MoW7 (R-3m), neutral nitrogen interstitial defect, calculated in a cell of 32 atoms / PBEsol / density of states within about 0.4 eV of the Fermi level: 0.545 states/eV per atom
C15 Co2Nb, calcium at the niobium position, on 1 of 8 sublattice sites / HSE06 / density of states within about 0.4 eV of the Fermi level: 0.867 states/eV per atom
TaFe4In (F-43m), neutral In-on-Ta antisite, 24-atom cell / HISS / density of states within about 0.4 eV of the Fermi level: 0.429 states/eV per atom / spin polarisation near the Fermi level: -40.19 % / net spin moment of the cell: 40.47 μB / largest spin moment on one atom: 3.010 μB
PdLaP (P63/mmc) / LAK (remark: doubtful) / density of states within about 0.4 eV of the Fermi level: 0.342 states/eV per atom
ZnAu3Y4 (P4/mmm), tin at the zinc position, on 1 of 4 sublattice sites / PBEsol / density of states within about 0.4 eV of the Fermi level: 0.724 states/eV per atom
hexagonal WN (P-6m2), magnesium at the tungsten position, on 1 of 18 sublattice sites / optB88-vdW / density of states within about 0.4 eV of the Fermi level: 0.473 states/eV per atom
Rh4VMg3 (R-3m), gold at the rhodium position (next to 7 Mg, 6 Rh and 1 V), on 1 of 16 sublattice sites / HSEsol / density of states within about 0.4 eV of the Fermi level: 0.302 states/eV per atom
Ta3B4 (Immm), gallium at the boron position (9-fold site), on 1 of 20 sublattice sites / v2-sregTM / density of states within about 0.4 eV of the Fermi level: 0.282 states/eV per atom
CrMo2NbN4 (P3m1), antimony at the niobium position, on 1 of 4 sublattice sites / PBEsol / density of states within about 0.4 eV of the Fermi level: 0.461 states/eV per atom
NbTi5CN5 (P3m1), neutral missing nitrogen atom (site 5 of 5), calculated in a cell of 48 atoms / r2SCAN (remark: doubtful: the k-mesh, or the interpolation on it, may be too coarse) / density of states within about 0.4 eV of the Fermi level: 0.386 states/eV per atom
RuZnSn4 (I4/mcm), neutral Zn-on-Sn antisite, 24-atom cell / PBEsol (remark: doubtful) / density of states within about 0.4 eV of the Fermi level: 0.236 states/eV per atom
Nb4GeC2Sb (P-6m2), aluminum at the germanium position, on 1 of 4 sublattice sites / HSE06 / density of states within about 0.4 eV of the Fermi level: 0.378 states/eV per atom
MoW6Nb (Cmmm), tantalum at the niobium position, on 1 of 4 sublattice sites / PBEsol / density of states within about 0.4 eV of the Fermi level: 0.428 states/eV per atom
Ca3Au4Zn2In2 (P-3m1), neutral In-on-Au antisite (8-fold site), 33-atom cell / HSE06 / density of states within about 0.4 eV of the Fermi level: 0.392 states/eV per atom
CoTa2 (I4/mcm) / BEEF-vdW / density of states within about 0.4 eV of the Fermi level: 0.951 states/eV per atom
IrV11 (C2/m) / r2SCAN+SOC / density of states within about 0.4 eV of the Fermi level: 1.208 states/eV per atom
ZrNi2Si2 (I4/mmm) / mTASK / density of states within about 0.4 eV of the Fermi level: 0.517 states/eV per atom
AlCuLu (P31m), neutral aluminum-on-copper antisite defect (6-fold site), calculated in a cell of 27 atoms / HSE06 / density of states within about 0.4 eV of the Fermi level: 0.329 states/eV per atom
InSc2N (Cmcm), neutral missing nitrogen atom, calculated in a cell of 32 atoms / MS-PBEl / density of states within about 0.4 eV of the Fermi level: 0.585 states/eV per atom
BiZnPd5 (P4/mmm) / r2SCAN / density of states within about 0.4 eV of the Fermi level: 0.519 states/eV per atom
Pt2Pd2Fe (Cm) / HSE06 / density of states within about 0.4 eV of the Fermi level: 0.548 states/eV per atom / spin polarisation near the Fermi level: -54.25 % / largest spin moment on one atom: 3.770 μB / energy of mixing from FePt4 and FePd4 in the I4/m structure: -1.641 meV/atom
A15 Cr3Si, silver at the chromium position, on 1 of 24 sublattice sites / rMS-RPBEl / density of states within about 0.4 eV of the Fermi level: 0.739 states/eV per atom
Sn2Au8SiGeSb4 (C2/m) / HISS / density of states within about 0.4 eV of the Fermi level: 0.358 states/eV per atom
Hf2Si (I4/mcm), silver at the hafnium position, on 1 of 16 sublattice sites / OFR2 / density of states within about 0.4 eV of the Fermi level: 0.570 states/eV per atom